CrLiCs₂I₆ [P3̄m1, #164], neutral missing Cs atom (VCs), 30-atom supercell / r²SCAN (remark: doubtful: the moment doesn't fit the electron count, so bands are partly filled on this k-mesh) / net spin moment of the cell 9.738 μB / largest spin moment on one atom 3.172 μB